Simulation summary

compound & symmetry & functional & valence-band separation Ev1 − Ev2 [eV] \\
\hline
C14H8O2N2Br2 & P-1 & r2SCAN+rVV10 & 0.19 \\
Rb3K5H8 & R-3m & r²SCAN & 0.06 \\
Sr2Zn3As2O2 & I4/mmm & r²SCAN & 0.00 \\
C4H5N5O2 & #14 & r2SCAN+rVV10 & 0.00 \\
O6 Po1 Sr3 & #14 & r²SCAN & 0.00 \\
Ba3 Cd1 O9 Ta2 & #164 & r²SCAN & 0.00 \\
Ba2 O6 Sr1 W1 & #87 & r²SCAN & 0.04 \\
ordered Mg0.5Zn0.5S & #156 & r²SCAN & 0.00 \\
PtAl2Br4Cl4 & C2/m & r2SCAN+rVV10 & 0.01 \\
KHoSiS4 & P21 & r²SCAN & 0.02 \\
BaBe2(BO3)2 & C2/c & r²SCAN & 0.00 \\
H1 O8 P2 Rb1 Zn2 & #2 & r²SCAN & 0.04 \\
C11H10Br2O2 & P-1 & r2SCAN+rVV10 & 0.14 \\
Cu2 La1 O2 Sc1 Se2 & #99 & r²SCAN & 0.00 \\
K2 O3 Pt1 & #193 & r²SCAN & 0.00 \\
BaYCuTe2Se & Cmcm & r2SCAN+rVV10 & 0.02 \\